Compound, Space group, Case, Functional, E_vac − E_CBM [eV]
ZnC₄N₂S₄O₈F₁₂, P2₁/c, "(001) slab, outermost layer F (out of NOF), subsurface F, CF, NO (out of NOF), S, OF, S, O, C, O, ZnF₄, O, C, O, S, OF, S and NOF, from the bulk band edges", r2SCAN+rVV10, 1.75
TiTaO₄, I4₁md, "(100) slab, outermost layer O, subsurface TiTaO₂, from the bulk band edges", HSE06, 3.88
Ba3Mo2O7, I4/mmm, "(001) surface, ending in O over Ba, from the bulk band edges", HSE06, 0.39
ordered Ga₀.₈₇₅Al₀.₁₂₅As, F4̄3m, "(110) slab, outermost layer Ga₃AlAs₄, subsurface Ga₄As₄, from the bulk band edges", r2SCAN, 4.09
RuSe₂, Pa3̄, "(110) slab, outermost layer Se, subsurface Ru₂Se₂, from the bulk band edges", r2SCAN, 4.90
AgCu₂TaSe₄, P4̄2m, "(101) slab, outermost layer half a plane of AgCuSe₂, subsurface Se, from the bulk band edges", r2SCAN+rVV10, 3.61
C₈H₄₀N₄O₁₆P₄, P2₁/c, "(001) slab, outermost layer H (out of HO), subsurface H, C (out of CH₂O), 2 H, H (out of HN), half a plane of C, N (out of HN), 2 H, H₂O (out of CH₂O), O, O (out of HO) and O, from the bulk band edges", HSE06, -1.23
Cu₂FeGeS₄, I4̄2m, "(001) slab, outermost layer half a plane of Cu, subsurface 2 S, from the bulk band edges", HSE06, 3.56
Ba3SrTa2O9, P-3m1, "(01-11) surface, ending in half a plane of BaO over Ba, from the bulk band edges", HSE06, -0.37
Zn₃BeSe₄, I4̄2m, "(110) slab, outermost layer ZnBeSe₂, subsurface Se, from the bulk band edges", HSE06, 3.40
cotunnite (PbCl₂), Pnma, "(001) slab, outermost layer Cl, subsurface Pb, from the bulk band edges", r2SCAN+rVV10, 2.73
ordered Mg₀.₅Cd₀.₅SnAs₂, I4̄, "(110) slab, outermost layer CdSnAs₂, subsurface MgSnAs₂, from the bulk band edges", r2SCAN+rVV10, 4.76